- NaMoF6 (Fm-3m): MS-PBEl (remark: doubtful: the average over energy may be far from the value at the Fermi level itself, and can even change the other way) electronic density of states near the Fermi level (within about 0.2 eV) 0.975 states/eV per atom
- Mg2Ag3Cd3 (P-6m2, hexagonal), -0.8% uniaxial strain along [1-100]: r2SCAN mean strain normal to the load axis 0.236 %
- In2Ga5P6Sb (R3m, rhombohedral): PET-OMat-S (machine-learned potential) lowest zone-centre optic mode frequency (negative when imaginary) 24.18 cm⁻¹
- PtAuPb2 (P-3m1, trigonal): MS2 electronic density of states near the Fermi level (within about 0.2 eV) 0.424 states/eV per atom, mean magnitude of the group velocity on the Fermi surface 8.722 10⁵ m/s
- anti-CdI2-type Ti2O, -2% uniaxial strain along [1-100]: r2SCAN lattice parameter along the a axis 2.917 Å, unit-cell edge length c 4.844 Å, mass density 5.135 g/cm³, average nearest-neighbour interatomic distance 2.125 Å, shortest O–neighbor distance in the first coordination shell 2.125 Å, maximum first-shell O–neighbour separation r_max 2.150 Å; vs lab value: unstrained Ti2O (anti-CdI2 type, P-3m1): a = 2.959 Å (298 K); unstrained Ti2O (hexagonal, P-3m1): density 5 g/cm³ (X-ray density)
- Ti3Mo2C2N3 (R3m, rhombohedral), at 12 GPa: PBEsol mean atomic volume 9.4 Å^3/atom
- YPd2Al3 (P6/mmm): optB88-vdW+SOC electronic density of states near the Fermi level (within about 0.2 eV) 0.424 states/eV per atom
- RuPd3Pt2Si3 (Amm2): PBEsol Debye temperature (elastic) 308.9 K